Computed values

formula & system & method & remark & result \\
\hline
N on O's site near the interface of SiO2 on the polar faces of Al0.25Ga0.75N & 5.5 Å into the amorphous SiO2 from interface 2, the N face, (000-1), of Al0.25Ga0.75N against SiO2, at a site bonded to 2 Si & HSE06 & one site in one model; not converged with the cell's size; an unsure charge correction; this method missed its lab check & transition level above valence band of Al0.25Ga0.75N (+3/+2) 0.33 eV; transition level below conduction band of Al0.25Ga0.75N (+3/+2) 3.39 eV; transition level above valence band of amorphous SiO2 (+3/+2) 1.16 eV; transition level below conduction band of amorphous SiO2 (+3/+2) 6.31 eV \\
H-decorated V_N near the interface between Si3N4 and the polar Al0.25Ga0.75N surfaces & in the Al0.25Ga0.75N layer, 1.4 Å from its metal-polar (0001) boundary with Si3N4 (interface 1) & r2SCAN & one site in one model; the passivant doesn't stay bonded at the defect; its depth differs with its charge; the same calculation in HSE06 missed its lab check & transition level above valence band of Al0.25Ga0.75N (+2/+1) 2.14 eV; transition level above valence band of Al0.25Ga0.75N (+1/0) 2.18 eV \\
N at the O site near the Al0.25Ga0.75N(0001) interface with Al2O3 on top & depth 1.0 Å in the amorphous Al2O3 from interface 1 (Ga-polar (0001) Al0.25Ga0.75N/a-Al2O3), site with 2 Al and 1 Ga neighbours & HISS & one site in one model; a metastable level in HSE06; not converged with the cell's size; the same calculation in HSE06 missed its lab check & transition level above valence band of Al0.25Ga0.75N (+1/0) 1.19 eV \\